Simulation summary

Calculations on sodium metatantalate (NaTaO3) in R-3c with r²SCAN+rVV10 yield an electron band mass of 0.53 mₑ.